With PBEsol+DMFT, we obtain for TiAlO3 in #62 (under biaxial strain of +4.5% in the (001) plane, other dimensions fixed) a calculated VBM–CBM gap of 1.20 eV. Calculations on ZrSiC2 in Pmc21 with PET-MAD-S 1.6 (machine-learned potential) yield a bulk modulus K of 163 GPa. With HLE17, we obtain for ordered Ba0.25Sr0.25Ca0.5S2 in #89 a hole effective mass (harmonic mean over directions) of 0.618 m0. With PBEsol, we obtain for ordered Zr0.5Ti0.5S2 in #82 a volume per atom of 26.2 A^3/atom. With r2SCAN, we obtain for Sn5HgSe6 in #12 a D(E) averaged from about 0.4 eV below to about 0.4 eV above EF of 0.264 states/eV per atom. Calculations on Mo2ReS4Se2 in Cm (+1.5% biaxial strain in the (001) plane, other dimensions held) with r²SCAN+D3(BJ) (remark: doubtful: the average over energy may be far from the value at the Fermi level itself, and can even change the other way) yield a D(E) averaged from about 0.2 eV below to about 0.2 eV above EF of 0.531 states/eV per atom. With PET-OMat-S (machine-learned potential), we obtain for CoNi3 in #129 a minimum optical phonon frequency ω_min at the Γ point (imaginary modes negative) of 85.09 cm-1. Calculations on Pb3CdTe4 in R-3m (-1.2% biaxial strain in the (0001) plane) with PET-MAD-S 1.6 (machine-learned potential) yield a strain energy of 1.708 meV per atom and an average of the two in-plane principal stresses (tension taken as positive) of -0.689 GPa. Calculations on gallium orthovanadate in #63 (+0.75% uniaxial deformation along [100]) with DD-RSH-CAM yield a calculated minimum direct energy gap of 6.526 eV. Calculations on RbSrSb in P63/mmc (on the lattice of KSrSb) with MACE-MPA-0 (machine-learned potential) yield an elastic tensor component C44 of 21.56 GPa, a Poisson's ratio (Voigt–Reuss–Hill average) of 0.254, a speed of sound (longitudinal, polycrystalline) of 3.386 km s⁻¹, a vt (polycrystal) of 1.944 km s⁻¹ and a Debye temperature ΘD from the average sound velocity of 196.4 K. Calculations on CaPt2ZnGa in #129 with HSE06 yield a calculated VBM–CBM gap of 0.00 eV. Calculations on B19 TiPt in #51 (+3% uniaxial deformation along [010]) with SG4 yield a calculated VBM–CBM gap of 0.00 eV. With r2SCAN, we obtain for AuSbAs in #198 (under 4 GPa) a D(E) averaged from about 0.4 eV below to about 0.4 eV above EF of 0.372 states/eV per atom. Calculations on LaAuCdAs2 in P3m1 with PBEsol yield a calculated VBM–CBM gap of 0.00 eV. Calculations on ordered Na0.5Li0.5HS in #6 with PBEsol yield a ΔEf of -0.73 eV/atom. With HSE06, we obtain for CdSc2Zr in #123 ((001) plane strained biaxially by +1.5%) a D(E) averaged from about 0.2 eV below to about 0.2 eV above EF of 0.559 states/eV per atom and a mean magnitude of the group velocity on the Fermi surface of 3.578 10⁵ m/s.